First-principles data

* rhombohedral CuAu$_2$Zn$_4$ (R$\bar{3}$m): r2SCAN imaginary dielectric function ε$_2$ (interband only) at 3 eV 7.2, imaginary dielectric function ε$_2$ (interband only) at 5 eV 4.1
* monoclinic Ca$_2$CuAs$_2$ (C2/m): r2SCAN imaginary dielectric function ε$_2$ (interband only) at 0.5 eV 0.38, imaginary dielectric function ε$_2$ (interband only) at 0.75 eV 0.75, imaginary dielectric function ε$_2$ (interband only) at 1 eV 1.5, imaginary dielectric function ε$_2$ (interband only) at 1.25 eV 3.2, imaginary dielectric function ε$_2$ (interband only) at 1.5 eV 5.8, imaginary dielectric function ε$_2$ (interband only) at 2 eV 12
* L21 Co$_2$CrAl: r2SCAN imaginary dielectric function ε$_2$ (interband only) at 3 eV 40, imaginary dielectric function ε$_2$ (interband only) at 5 eV 4.9
* orthorhombic CaScZn$_4$ (Pmmm): r2SCAN imaginary dielectric function ε$_2$ (interband only) at 3 eV 8.5, imaginary dielectric function ε$_2$ (interband only) at 5 eV 8.4
* monoclinic Mg$_2$Ag$_3$In (C2/c): r2SCAN imaginary dielectric function ε$_2$ (interband only) at 0.5 eV 148, imaginary dielectric function ε$_2$ (interband only) at 0.75 eV 60, imaginary dielectric function ε$_2$ (interband only) at 1 eV 43, imaginary dielectric function ε$_2$ (interband only) at 1.25 eV 33, imaginary dielectric function ε$_2$ (interband only) at 1.5 eV 29, imaginary dielectric function ε$_2$ (interband only) at 2 eV 19
* tetragonal Y$_2$IrPd$_3$Ge$_4$ (P$\bar{4}$m2): r2SCAN imaginary dielectric function ε$_2$ (interband only) at 0.5 eV 42, imaginary dielectric function ε$_2$ (interband only) at 0.75 eV 26, imaginary dielectric function ε$_2$ (interband only) at 1 eV 26, imaginary dielectric function ε$_2$ (interband only) at 1.25 eV 25, imaginary dielectric function ε$_2$ (interband only) at 1.5 eV 26, imaginary dielectric function ε$_2$ (interband only) at 2 eV 13
* Heusler Ni$_2$CuSn: r2SCAN imaginary dielectric function ε$_2$ (interband only) at 3 eV 9.5, imaginary dielectric function ε$_2$ (interband only) at 5 eV 7.4
* tetragonal LaAuSi$_3$ (I4mm): r2SCAN imaginary dielectric function ε$_2$ (interband only) at 3 eV 20, imaginary dielectric function ε$_2$ (interband only) at 5 eV 7.5
* orthorhombic Sr$_3$Rh$_3$Cu$_8$ (Immm): r2SCAN imaginary dielectric function ε$_2$ (interband only) at 3 eV 9.6, imaginary dielectric function ε$_2$ (interband only) at 5 eV 4.1
* orthorhombic Pt$_2$HfSi (Cmcm): r2SCAN imaginary dielectric function ε$_2$ (interband only) at 3 eV 17, imaginary dielectric function ε$_2$ (interband only) at 5 eV 11
* tetragonal Zr$_2$Pt$_9$Cu (P4/mmm): r2SCAN imaginary dielectric function ε$_2$ (interband only) at 3 eV 19, imaginary dielectric function ε$_2$ (interband only) at 5 eV 9.4
* orthorhombic La$_5$Rh$_2$Pd$_2$ (Cmce): r2SCAN imaginary dielectric function ε$_2$ (interband only) at 3 eV 13, imaginary dielectric function ε$_2$ (interband only) at 5 eV 7.2
* LaNiSn (P-62m): r2SCAN imaginary dielectric function ε$_2$ (interband only) at 0.5 eV 18, imaginary dielectric function ε$_2$ (interband only) at 0.75 eV 38, imaginary dielectric function ε$_2$ (interband only) at 1 eV 35, imaginary dielectric function ε$_2$ (interband only) at 1.25 eV 31, imaginary dielectric function ε$_2$ (interband only) at 1.5 eV 34, imaginary dielectric function ε$_2$ (interband only) at 2 eV 19
* monoclinic PdBiAs$_2$ (C2/m): r2SCAN imaginary dielectric function ε$_2$ (interband only) at 3 eV 17, imaginary dielectric function ε$_2$ (interband only) at 5 eV 7.1
* orthorhombic La$_3$GeC (Pmc2$_1$): r2SCAN imaginary dielectric function ε$_2$ (interband only) at 3 eV 14, imaginary dielectric function ε$_2$ (interband only) at 5 eV 7.1
* orthorhombic Pd$_2$Au$_5$Ga (Pbam): r2SCAN imaginary dielectric function ε$_2$ (interband only) at 3 eV 9.6, imaginary dielectric function ε$_2$ (interband only) at 5 eV 5.6